DFT results

With DFT-r2SCAN, we obtain for an O atom (bonded to 3 Ga; 2.35 Å from the defect) at interstitial H (charge -1; as a hydroxyl; nearest metals Ga at 2.4 Å, Ga at 2.5 Å, Ga at 2.9 Å, In at 3.1 Å and Ga at 3.3 Å) in amorphous InGaZnO_x (In/Ga/Zn molar ratio 1/4/1) (remark: such values missed their lab check; a learned potential made the glass; metals trap two of the electrons, and in HSE06 such forms are almost never as stable as charge +1) a quadrupole coupling C_Q of ¹⁷O of 4.50 MHz and a field-gradient asymmetry η of 0.21. With CCSD(T)//ωB97X-D3(BJ), we obtain for the gas-phase reaction WF6 + SiH(NH2)3 → WHF5 + SiF(NH2)3 (second reactant: a molecular model of a hydride on nitride; surface modeled: silicon nitride) (remark: not checked against measurements) a reaction enthalpy at 298 K of -1.5 kJ/mol. With scalar-relativistic Hartree-Fock, we obtain for a neutral Cd atom interacting with a neutral Ir atom in vacuum (lowest electronic state found, relative to the separate atoms) (remark: not checked against measurements; lacks spin-orbit coupling, which matters here) an interaction energy (1.8 Å apart) of 11.09 eV, an interaction energy (2 Å apart) of 4.618 eV, an interaction energy (2.2 Å apart) of 1.710 eV and an interaction energy (2.4 Å apart) of 0.480 eV. With DFT-r2SCAN, we obtain for an O atom (neighbours Zn at 1.91 Å (which has 4 O), Zn at 1.97 Å (3 O), In at 2.18 Å (5 O), In at 2.48 Å (6 O); 3.02 Å from the defect) at interstitial H (charge -1; as H on metal; nearest metals Zn at 1.6 Å, Zn at 1.8 Å, In at 2.6 Å, In at 2.8 Å and Zn at 3.2 Å) in amorphous In-Zn mixed oxide with a molar In-to-Zn ratio of 1:1 (remark: such values missed their lab check; a learned potential made the glass; usually not the lowest form at this charge; includes a lasting rearrangement of the glass) a quadrupole coupling C_Q of ¹⁷O of 2.37 MHz and a field-gradient asymmetry η of 0.66. With DFT-r2SCAN, we obtain for SiGe (F-43m) with Al on 3.12% of the Si sites (7.3×10²⁰ cm⁻³) (ordered alloy, periodic array of neutral dopants, at the undoped r2SCAN lattice, no spin-orbit coupling) (remark: not checked against measurements) a Fermi level below the valence band edge of 0.283 eV and a Fermi level below the conduction band edge of 1.010 eV. With DFT-PBEsol, we obtain for the band of the symmetric C-H stretch of CH3 bonded to Si (one mode per cell) at the reacting site after the step SiH3CH3(g) → SiH2CH3* + H* (at the two atoms of one dimer (bare Si and bare Ge)) on bare Si(001)-2×1 (2.4 nm² cell) (remark: the product may have lower forms) a mean length of the stretching bonds of 1.103 Å. With rev-vdW-DF2, we obtain for the reaction AlH(acac)* → Al(acac)* + H* on Al-terminated RuAl(100) (acac: acetylacetonate) (remark: this method puts whole depositions too far uphill) a reaction energy (each species adsorbed separately) of 0.65 eV. With DFT-HSE06, we obtain for an O vacancy with added 2 H near the interface of amorphous Al2O3 on amorphous InGaZn4O7 (0.2 Å into the amorphous Al2O3 from interface 1) (remark: one site in one model; a nearby site is lower; a lower state of another sort isn't counted; a lower structure may be missing; the passivant doesn't stay bonded at the defect; not checked against measurements) a binding energy (positive if bound) relative to 2 separate atoms of interstitial H 6.9 Å into the amorphous InGaZn4O7 (Fermi level at the VBM of amorphous InGaZn4O7) of -2.26 eV and a binding energy (positive if bound) relative to 2 separate atoms of interstitial H 6.9 Å into the amorphous InGaZn4O7 (Fermi level at mid-gap of amorphous InGaZn4O7) of -2.26 eV.